Task: estimate the r²SCAN result for Ir on the Si site (Ir_{Si}) in 4H-SiC (P6_3mc) (2b site, CN = 4 (C), d_avg = 1.89 Å) (remark: the spin is unsure).
Answer: local moment on the Ir atom (charge -2, in its PAW sphere) 1.15 μB